Within HSE06 ΔSCF on r²SCAN+rVV10 geometries, a surface O atom (bonded to H and Si, and to La of the adsorbate; donating an H bond to O; 0.4 Å below the adsorbate-free surface's top heavy atom) beside the adsorbed product of the step La-O-H* + HfCl4 → La-O-HfCl3* + HCl (earlier: LaCp3 binds at O-H and loses Cp as CpH, then H2O replaces the grafted group's Cp with OH, releasing CpH (twice)) on α-cristobalite SiO2(101) with 4.9 single silanols per nm² (coverage 0.61 per nm²) (remark: its lab check passed, but had no case like this; the product may have lower forms) is found to have an O 1s binding energy (referenced to the vacuum level of the adsorbate-free surface, calibrated to one measured line) of 538.00 eV and an O 1s binding energy shift relative to the substrate peak of 0.05 eV.
A surface O atom (bonded to 3 Hf, and to Hf of the adsorbate; 1.5 Å below the adsorbate-free surface's top heavy atom) beside the adsorbed product of the step O-HfCl3* + H2O → O-HfCl2(OH)* + HCl (earlier: HfCl4 binds at O-H and loses Cl as HCl) on OH-terminated m-HfO2(-111) (terminal OH: 2.3 nm⁻², bridging OH: 2.3 nm⁻²) (adsorption density 0.76 nm⁻²) was studied in r²SCAN ΔSCF on r²SCAN+rVV10 geometries (remark: its lab check passed, but had no case like this; the product may have lower forms), where its O 1s binding energy (referenced to the vacuum level of the adsorbate-free surface, calibrated to one measured line) equals 535.12 eV, its O 1s binding energy shift relative to the substrate peak equals -0.08 eV, its O 1s core-level shift excluding final-state screening, relative to the same line of the substrate equals -0.15 eV and its final-state relaxation term in BE(O 1s) − BE(substrate O 1s) equals 0.07 eV.